{"compound": "Ti4AlC2S", "space_group": "P-6m2", "system": "neutral Ti vacancy (site 1 of 2), 32-atom cell, from the pure elements", "method": "HSE06", "remark": "doubtful: it includes the strain energy of another functional's geometry", "defect formation energy [eV]": 5.01}
{"compound": "Ni3Te2Se4", "space_group": "C2/m", "system": "(110) surface, 7.2 Å film", "method": "HSE06", "remark": "doubtful: it includes the strain energy of another functional's geometry", "surface energy [J/m2]": 0.66}
{"compound": "La3CuSiS7", "space_group": "P63", "system": "Bi_Si center, 1 in 4", "method": "r2SCAN+D3(BJ)-ATM", "net spin moment of the cell [μB]": 1, "largest spin moment on one atom [μB]": 0.195}
{"compound": "MnPt2Al", "space_group": "P4/mmm", "system": "(110) facet, 16.1 Å film", "method": "LDA", "remark": "not the ground state", "density of states within about 0.2 eV of the Fermi level [states/eV per atom]": 0.528, "spin polarisation near the Fermi level [%]": -29.24, "largest spin moment on one atom [μB]": 3.935}
{"compound": "BiGaO3", "space_group": "Pmc21", "method": "HISS", "calculated smallest direct gap [eV]": 4.495, "hole mass (harmonic mean over directions) [m_e]": 0.912}
{"compound": "IrSb2", "space_group": "P21/c", "system": "(001) facet, 9.1 Å film", "method": "CHGNet 0.3.0 (machine-learned potential)", "surface energy [J/m2]": 0.44}
{"compound": "LiO2", "space_group": "Pa-3", "system": "(001) surface, 12.0 Å film", "method": "HSE06", "density of states within about 0.2 eV of the Fermi level [states/eV per atom]": 0.245}
{"compound": "MgTiO3", "space_group": "P-1", "method": "optB88-vdW", "calculated widest gap near the Fermi level [eV]": 3.498, "calculated gap between filled and empty levels [eV]": 3.498, "measured": "MgTiO3 (geikielite, R-3): band gap = 3.7 eV"}